{"compound": "VMo₂NbS₈", "space_group": "Cm, monoclinic", "system": "neutral S antisite on the Mo site (site 2 of 2), 24-atom cell, from the pure elements", "method": "HSE06+D3(BJ)", "remark": "doubtful: it includes the strain energy of another functional's geometry", "defect formation enthalpy ΔHf [eV]": 4.88}
{"compound": "Mg14NbCu", "space_group": "P-6m2", "system": "neutral Mg vacancy (next to 2 Cu and 10 Mg), 48-atom cell, from the pure elements", "method": "r2SCAN meta-GGA", "defect formation enthalpy ΔHf [eV]": 0.79}
{"compound": "TiTaAlN", "space_group": "P6̄m2, hexagonal", "system": "neutral Ti antisite on the Ta site, 32-atom cell, from the pure elements", "method": "DFT (PBEsol)", "defect formation enthalpy ΔHf [eV]": -1.17}
{"compound": "ordered In₀.₈Ga₀.₂As₀.₂Sb₀.₈", "space_group": "Imm2, orthorhombic", "system": "neutral Sb vacancy (site 3 of 4), 30-atom cell, from the pure elements", "method": "DFT-LDA", "remark": "doubtful: it includes the strain energy of another functional's geometry", "defect formation enthalpy ΔHf [eV]": 2.57}
{"compound": "Ga7AlAs2Sb6", "space_group": "Pm", "system": "neutral Ga vacancy (site 7 of 7), 32-atom cell, from the pure elements", "method": "DFT (PBEsol)", "defect formation enthalpy ΔHf [eV]": 2.06}
{"compound": "Ti₅NbC₂N₄", "space_group": "P3m1, trigonal", "system": "neutral Ti vacancy (site 3 of 5), 48-atom cell, from the pure elements", "method": "HSE06 hybrid DFT", "remark": "doubtful: it includes the strain energy of another functional's geometry", "defect formation enthalpy ΔHf [eV]": 3.04}
{"compound": "Ru₂BiO₆", "space_group": "P3̄1m, trigonal", "system": "neutral O vacancy, 27-atom cell, from the pure elements", "method": "SevenNet-0 (machine-learned potential)", "defect formation enthalpy ΔHf [eV]": 2.08}
{"compound": "CaZrIr2", "space_group": "P4/mmm", "system": "neutral Ca-on-Zr antisite, 32-atom cell, from the pure elements", "method": "HSE06 hybrid DFT", "remark": "doubtful: it includes the strain energy of another functional's geometry", "defect formation enthalpy ΔHf [eV]": 2.65}
{"compound": "Ga₆PAs₂Sb₃", "space_group": "P3m1, trigonal", "system": "neutral Sb antisite on the As site (site 1 of 2), 36-atom cell, from the pure elements", "method": "DFT (PBEsol)", "defect formation enthalpy ΔHf [eV]": 0.33}
{"compound": "Pd₇Al", "space_group": "Fm3̄m, cubic", "system": "neutral Pd vacancy (next to 12 Pd), 32-atom cell, Al-rich", "method": "DFT (PBEsol)", "defect formation enthalpy ΔHf [eV]": 1.30}
{"compound": "Cu₃Sn", "space_group": "I4/mmm, tetragonal", "system": "neutral C interstitial defect, 32-atom cell, Sn-rich", "method": "r2SCAN+D3(BJ)-ATM", "defect formation enthalpy ΔHf [eV]": 3.25}
{"compound": "TiMnIrGe", "space_group": "F-43m", "system": "neutral Ti vacancy, 32-atom cell, from the pure elements", "method": "r2SCAN meta-GGA", "remark": "doubtful", "defect formation enthalpy ΔHf [eV]": 2.57}